Simulation summary

r²SCAN+rVV10 predicts that hexagonal Pd₂Si(101̄0) on top of cubic LuN(100) (remark: this method failed a lab check: work of separation) has an ideal work of separation (W_sep) of 2.60 J m⁻².